First-principles data

PBEsol run on Si: silicon with 1 B and 1 Sn added, and 3 Si removed, in charge state −1, structure d5bc9a finished: energy change from the start = -0.14 eV